Calculated properties

Task: estimate the a collision-limit estimate on ωB97M-V//PBE0-D3(BJ) result for the gas-phase reaction Ti(C5Me5)(OH)3 → Ti(C5Me5)(OH)2 + OH (remark: not checked against measurements).
Answer: log10 of the upper limit to the high-pressure-limit rate constant (s⁻¹) at 200 °C -24.7, log10 of the upper limit to the high-pressure-limit rate constant (s⁻¹) at 300 °C -17.1 and log10 of the upper limit to the high-pressure-limit rate constant (s⁻¹) at 400 °C -11.8

Q: What does r2SCAN-D4//rev-vdW-DF2 give for solid Mo(C5H12N2S)(CO)5 (C5H12N2S has SMILES CN(C)C(=S)N(C)C) (molecular crystal, space group P21/c, Z = 4 in the primitive cell) (remark: the same calculation in rev-vdW-DF2 missed its lab check on differences between like compounds)?
A: The E_sub (no ZPE or thermal corrections) is 123.3 kJ mol⁻¹, the sublimation enthalpy ΔH_sub at 298 K is 117.9 kJ mol⁻¹ and the D4 vdW part of the vibrationless sublimation energy is 65.6 kJ mol⁻¹.

Q: What does r2SCAN molecular dynamics give for a primary O recoil in hafnium dioxide (baddeleyite structure, monoclinic angle β = 99°, a < b < c, 0 K, cell size 192 atoms, knock-on atom 4-coordinated by hafnium, initial kinetic energy 20.6 eV, directed about 3° from [-100] and 43° from one of its outward bond vectors, recoil axis offset 1.2 Å from the oxygen atom 2.2 Å ahead, single simulation) (remark: may be off, as a trajectory didn't conserve energy well)?
A: The instantaneous KE of the primary recoil (t = 27.9 fs) is 3.07 eV, the instantaneous KE of the primary recoil (t = 43.04 fs) is 0.13 eV, the instantaneous KE of the primary recoil (t = 62.96 fs) is 0.37 eV, the instantaneous KE of the primary recoil (t = 92.31 fs) is 0.62 eV, the instantaneous KE of the primary recoil (t = 140.56 fs) is 0.25 eV and the instantaneous KE of the primary recoil (t = 208.06 fs) is 0.01 eV.

Task: estimate the r2SCAN+rVV10 result for an O atom (in ClH3MoO3; bonded to H and Mo; donating an H bond to O) of the adsorbed product of the step O-MoCl2(OH)2* + H2O → O-MoCl(OH)3* + HCl (earlier: MoCl5 binds at O-H and loses Cl as HCl, then H2O replaces the grafted group's Cl with OH, releasing HCl (twice)) on α-cristobalite SiO2(101) with 4.9 single silanols per nm² (coverage 0.61 per nm²) (remark: the product may have lower forms).
Answer: bonded O–H distance 0.99 angstrom, bonded O–Mo distance 1.81 angstrom, H···A contact length of the donated hydrogen bond (A = O) 1.66 angstrom and height along the surface normal, measured from the adsorbate-free slab's topmost heavy atom 0.9 angstrom

Q: What does r2SCAN+rVV10 give for vacancy-compensated Sc-doped Pca2₁ Hf0.25Zr0.75O2, Sc on 6.25% of cation sites and vacancies on 1.56% of O sites (fully relaxed, single Zr23Hf7Sc2O63 SQS) (remark: not checked against measurements)?
A: The a lattice parameter is 5.252 angstrom, the lattice parameter b is 5.051 angstrom and the c-axis lattice parameter is 5.084 angstrom.

Task: estimate the CCSD(T)//ωB97X-D3(BJ) result for dissociative electron attachment to gas-phase IrOF2 yielding F⁻ and IrOF (remark: not checked against measurements; some of this molecule's thresholds have a large triples correction).
Answer: 0 K thermochemical limit for the reaction -0.36 eV

Q: What does r2SCAN+rVV10//rev-vdW-DF2 give for the reaction SiClI3* → SiClI2* + I* on Si-terminated CoSi2(111) (remark: not checked against measurements)?
A: The energy of reaction with all species adsorbed separately is -1.63 eV.

Q: What does DFT (LDA) give for the polar o-phase of ZrO2 (Pca2_1) with Ge substituting 6.25% of the cations and 3.12% of the O sites left vacant without charge compensation (fully relaxed, single Zr30Ge2O62 SQS) (remark: not checked against measurements)?
A: The K_VRH is 151 GPa and the Hill average of the shear modulus, μH is 94 GPa.

Q: What does scalar-relativistic r2SCAN give for the vanadium–nickel neutral-atom pair in isolation (spin-polarized (unrestricted), lowest state found)?
A: The mean-square total spin ⟨S²⟩ at a distance of 0.2 Å is 3.76, the mean-square total spin ⟨S²⟩ at a distance of 0.25 Å is 1.51, the mean-square total spin ⟨S²⟩ at a distance of 0.3 Å is 1.48, the mean-square total spin ⟨S²⟩ at a distance of 0.35 Å is 0.76, the mean-square total spin ⟨S²⟩ at a distance of 0.4 Å is 0.76 and the mean-square total spin ⟨S²⟩ at a distance of 0.45 Å is 0.77.

Task: estimate the HSE06 (partly with r2SCAN force constants) + T-matrix and Boltzmann transport result for interstitial fluorine (F_i) in zinc(II) oxide (defects of charge -1 at 1 × 10²⁰ cm⁻³, no scattering by free electrons or holes) (remark: the same calculation in r2SCAN missed its lab check on dopants that give free carriers; the defect's scattering is probably a little low; the longest shear waves are probably too slow).
Answer: average rate of phonon scattering by defects at 0.5 THz 0.028 ns⁻¹ and average rate of phonon scattering by defects at 1 THz 0.41 ns⁻¹

Task: estimate the harmonic transition-state theory on r2SCAN+rVV10//rev-vdW-DF2 result for the reaction Cu(hfac)2* → Cu(CF3C(O)CC(CF3)O)(hfac)* + H* on Cu(111) (hfac: hexafluoroacetylacetonate) (remark: the same calculation in rev-vdW-DF2 missed its lab check on barriers; the barrier may be too low, as DFT didn't follow the whole path).
Answer: lg(k_fwd/s⁻¹) at 200 °C 3.0, lg(k_fwd/s⁻¹) at 300 °C 4.7, lg(k_fwd/s⁻¹) at 400 °C 5.9, log10 of the site-normalized backward rate constant in s⁻¹ at unit coverages, 300 °C 4.8 and log10 of the reaction probability per gas-surface collision at 300 °C 0.0

Q: What does ωB97X-D3(BJ) give for the gas-phase reaction MoOF4 + Si(OH)(OSiH3)3 → MoO(OSi(OSiH3)3)F3 + HF (second reactant: a molecular model of a lone silanol; surface modeled: silica) (remark: the new group bends back onto the metal, which a surface may not allow)?
A: The ΔS of reaction at 1 bar and 298 K is -60.9 J/(mol K) and the vibrational zero-point term in ΔrH is -2.3 kJ mol⁻¹.

Q: What does PBEsol + defect scattering theory give for substitutional N (N_Rh) in the off-centre configuration in Rh2Si [Pnma, No. 62] (Rh site, Wyckoff 4c, nearest neighbor Si, dNN = 2.39 Å) (remark: not checked against measurements)?
A: The Δρ0,avg/c in the dilute limit is 55.1 μΩ cm per at.%.

Task: estimate the DFT (LDA) result for the 8-formula-unit perovskite SrTiO3 cell containing 1 La and 1 Li in place of Sr atoms (lowest arrangement found, stress-free, space group Amm2, pseudocubic axes a ≤ b ≤ c) (remark: the same calculation in r2SCAN+rVV10 missed its lab check; the cell is polar, so this may be a frozen ferroelectric's response; omits the quantum motion that keeps real SrTiO3 non-polar).
Answer: a-axis soft-mode frequency 124 1/cm, soft phonon frequency for polarization along b 146 1/cm, frequency of the soft mode polarized along c 146 1/cm, soft-mode fraction of the ionic dielectric tensor component ε_ion,aa 0.17, fraction of the b-axis ionic permittivity due to the soft mode 0.14 and relative weight of the soft mode in the phonon part of the permittivity (E ∥ c) 0.14

Q: What does r2SCAN-D4//rev-vdW-DF2 give for gaseous CoC4O4 in the saturated vapor over solid Co2(CO)8 (molecular crystal, space group P21/m, 4 formula units per primitive cell) (remark: the same calculation in rev-vdW-DF2 missed its lab check on differences between like compounds; melting and decomposition are ignored; this method overstates metal-organics' vapor pressures, on average over tenfold)?
A: The yi at T_sat(1 Torr) is 1.1e-07.

Q: What does ωB97X-D3(BJ) give for gaseous AsO2I⁺ (doublet, cation of: iododioxoarsenic)?
A: The zero-point energy EZP is 0.165 eV.

Task: estimate the scalar-relativistic r2SCAN result for the sodium–nickel neutral-atom pair in isolation (lowest-energy electronic solution found, classical scattering integral over the repulsive part of the pair potential, Ni impact on Na at rest, energy as E_lab) (remark: not checked against measurements).
Answer: nuclear stopping cross section at 355 eV 383 eV Å², nuclear stopping cross section at 1066 eV 666 eV Å², nuclear stopping cross section at 3553 eV 1050 eV Å² and nuclear stopping cross section at 10659 eV 1450 eV Å²

Task: estimate the r2SCAN ΔSCF on r2SCAN+rVV10 geometries result for a surface Ti atom (bonded to 5 N, and to N of the adsorbate; 0.2 Å above the adsorbate-free surface's top heavy atom) beside intact adsorbed NH2 on clean TiN(100) slab (coverage 0.86 × 10¹⁴ cm⁻²) (remark: its lab check passed, but had no case like this).
Answer: EB(Ti 2p3/2) − EB(substrate Ti 2p3/2) 0.65 eV, initial-state term of ΔEB(Ti 2p3/2) relative to the substrate line 0.62 eV and Ti 2p3/2 final-state shift vs. the substrate line 0.03 eV

Q: What does DFT-r2SCAN give for an In atom (bonded to 5 O; 2.24 Å from the defect) at an O vacancy (charge +2; the missing O was bonded to 2 In and 2 Zn; nearest metals In at 2.2 Å, In at 2.3 Å, Zn at 2.4 Å, Zn at 2.8 Å and Zn at 3.0 Å) in amorphous In-Ga-Zn oxide (In:Ga:Zn = 3:1:1) (remark: not checked against measurements; a learned potential made the glass; without the cell's charged background, about 0.2 eV higher per unit of positive charge; with the core hole its sign may differ)?
A: The initial-state In 1s core-level shift (CLS) from the mean In binding energy in the defect-free film is 0.39 eV and the In 1s binding energy shift without final-state effects, relative to the same atom in the absence of the defect is 0.42 eV.

Q: What does r2SCAN+rVV10 with PBEsol's Born charges and ε∞ give for rutile TiO2 with 2 Gd_Ti and 1 V_O per 16-f.u. cell (stress-free P1 phase, most stable arrangement tested, ideal rutile frame with a ≤ b, single-domain state at fixed strain and 0 K) (remark: this method missed its lab check; the rutile cell is partly reconstructed; the rutile cell can't hold a distortion that may lower it; the cell is polar, so this may be a frozen ferroelectric's response; undoped rutile TiO2 comes out much too soft)?
A: The smallest principal value of the zero-frequency dielectric tensor is 36.1, the middle eigenvalue of ε_static is 78.1 and the highest principal value of the static permittivity tensor is 129.

Q: What does DFT-r2SCAN give for Cu on Mo's site in MoC [P-6m2]?
A: The Cu Bader charge is 0.49 e, the local magnetic moment on Cu is 0.0 μB, the relaxation volume is -0.9 Å3, the shortest copper-carbon distance is 2.28 angstrom and the shortest copper-molybdenum distance is 2.76 angstrom.

Q: What does ωB97M-V//ωB97X-D3(BJ) give for the gas-phase dissociation SnH2(iPr)⁻ → SnH(iPr) + H⁻ (remark: not checked against measurements)?
A: The E_diss at 0 K is 3.06 eV.

Task: estimate the DLPNO-CCSD(T)/CBS//B3LYP-D4 plus ωB97M-V/SMD solvation with no outer waters result for the aqueous equilibrium [Ti(OH)4(H2O)2] + CH2O2 ⇌ [TiO(CHO2)(OH)(H2O)3] + H2O (ligand, in any protonation state: formate) (remark: not checked against measurements, and ωB97M-V/SMD's mean absolute error on binding constants is 8.1 log units).
Answer: decadic logarithm of Keq at 25 °C 9.8

Q: What does r2SCAN+rVV10 give for an individual copper atom adsorbed on the (110) surface of tantalum under an equibiaxial compressive strain of 3% (remark: this method missed its lab check on metal adatoms)?
A: The adsorption energy relative to the free atom (negative = bound) is -4.142 eV.

Task: estimate the PBE0-D3(BJ)//ωB97X-D3(BJ) result for gaseous RuO2I2 (name: diiododioxoruthenium) (remark: not checked against measurements; the double hybrid and the other functionals disagree).
Answer: vertical ionisation energy (VIE) 9.36 eV

Q: What does r2SCAN+rVV10+SOC give for CN substituting for Te in freestanding monolayer 2H-MoTe2 (remark: such values missed their lab check)?
A: The transition level ε(+1/0) measured from the VBM is 0.56 eV, the transition level ε(+1/0) measured down from the CBM is 0.47 eV, the defect level ε(+1/0) with respect to the vacuum level is -4.38 eV, the transition level ε(0/-1) measured from the VBM is 1.01 eV, the transition level ε(0/-1) measured down from the CBM is 0.02 eV and the defect level ε(0/-1) with respect to the vacuum level is -3.93 eV.

Task: estimate the optB86b-vdW on r2SCAN geometries result for Co migration by the interstitial mechanism in NiSi [Pnma] (axes b < a < c) (remark: not checked against measurements).
Answer: Em in the (100) plane 2.33 eV, migration barrier in all three dimensions 2.60 eV, highest saddle-point energy along the Co diffusion path relative to bulk Co 2.81 eV, E_int − E_min, with E_int for the true interstitial and E_min for the lowest-energy form, on a host site 0.30 eV and interstitial migration energy Em along a path that never takes a substitutional site 2.46 eV

Task: estimate the PBE0-D3(BJ)//ωB97X-D3(BJ) result for the gas-phase ion-pair formation e⁻ + Ir(CO)2(NO) → Ir(CO)(NO)⁻ + CO⁺ + e⁻ (remark: not checked against measurements).
Answer: 0 K thermochemical limit for the reaction 14.17 eV

Task: estimate the detailed balance with unit sticking on rev-vdW-DF2 result for AlHBr2 on the (110) surface of molybdenum (remark: this method missed its lab check on binding energies; some starts fell apart, so it may be short-lived).
Answer: log10(k_des/s⁻¹) at 200 °C -13.4, log10(k_des/s⁻¹) at 300 °C -8.2 and log10(k_des/s⁻¹) at 400 °C -4.5

Q: What does rev-vdW-DF2 give for the reaction 27/2 NiSi2(s) + Ni(dmap)2(g) → 1/2 Si3N4(s) + 29/2 NiSi(s) + SiO2(s) + 10 SiC(s) + 12 H2(g) (dmap: 1-dimethylamino-2-propoxide) (remark: this method missed its lab check, putting depositions too far uphill)?
A: The reaction energy without zero-point or thermal corrections is -12.47 eV, the Gibbs free energy of reaction at 200 °C and 1 bar partial pressure of each gas is -20.58 eV, the Gibbs free energy of reaction at 300 °C and 1 bar partial pressure of each gas is -21.72 eV and the Gibbs free energy of reaction at 400 °C and 1 bar partial pressure of each gas is -22.88 eV.

Task: estimate the HSE06 on r2SCAN geometries result for an In atom (bonded to 6 O at 2.12 to 2.44 Å) in a-InGaZnO4 model prepared by cooling at 270 K/ps (pristine structure from quench run 4) (remark: such values missed their lab check, which had only other elements; a learned potential made the glass).
Answer: ¹¹⁵In NQCC (C_Q) 229 MHz

Q: What does ωB97M-V/SMD//B3LYP-D4 give for the aqueous cleavage of the Si-O bond of SiF3-OSi(OSiH3)3 (a cluster model of SiO2) by OH⁻ (3 further explicit waters, etchant at 1 mol/L, associative path) (remark: this method missed its lab check; no saddle was found, so a constrained structure stands in for it)?
A: The relative electronic energy of TS1 (Si–O formation and H transfer, separated reactants set to zero) is -33.8 kJ mol⁻¹.